Calculated properties

SCAN predicts that In2GeSiO7 (space group Cm, monoclinic) (-1.5% biaxial strain in the (001) plane) (remark: doubtful) has a hole mass (harmonic mean over directions) of 1.999 m_e.
PET-MAD-S 1.6+D3(BJ) (machine-learned potential) predicts that In8Te2Se5S (space group P3m1, trigonal) has an elastic constant C44 of 8.86 GPa.
DFT-PBE gives Al4P2AsSb (space group Cm) (+3% uniaxial strain along [010]) a mean electron effective mass of 0.36 electron masses.
PBE+U gives ErGd2Pt2Al9 intermetallic (space group Immm, orthorhombic) a lattice constant a of 4.274 Å, a lattice constant b of 10.06 Å and a lattice constant c of 12.36 Å.
BLYP gives Sr2HfZrO6 (space group P4/mmm) (at 5 GPa) a mean electron effective mass of 0.53 electron masses.
DFT-PBE predicts that Al4PSb3 (space group Cm) has a calculated band gap of 0.46 eV.
DFT-PBE gives Zr2Mo3C3Sn2 (space group P3m1, trigonal) (at 6 GPa) a volume of 17.3 Å³ per atom.
SCAN gives Pb3Nb2SnO9 (lead niobium tin oxide) (space group Cm, monoclinic) (remark: doubtful: it includes the strain energy of another functional's geometry) a formation energy of -2.04 eV per atom.